Computed values

compound, case, method, remark, "core-level Hf 4f7/2 binding energy (from the vacuum level of the adsorbate-free surface, calibrated to one measured line) [eV]"
clean monoclinic HfO2(-111) surface, "surface Hf atom (bonded to 5 O, and to Cl of the adsorbate; 0.8 Å below the adsorbate-free surface's top heavy atom) beside the adsorbed product of the step TiCl3* → TiCl2* + Cl* (earlier: TiCl4 dissociates at its bond to Cl), coverage 0.76 per nm²", PBEsol ΔSCF on r2SCAN+rVV10 geometries, "its lab check passed, but had no case like this; its calibration, in a metal, may not carry over; the product may have lower forms; less sure for a transition metal in a compound", 21.27